gold, +1.5% biaxial strain in the (110) plane / GGA-PBEsol / EPC constant λ 0.176 / electron mean free path at room temperature 33.99 nm; vs measured: unstrained Au (Fm-3m): electron–phonon coupling constant = 0.13 (femtosecond pump-probe reflectivity)
alpha-germanium telluride in R3m / GGA-PBEsol / incompressibility 44 GPa; vs measured: bulk modulus = 49.9 GPa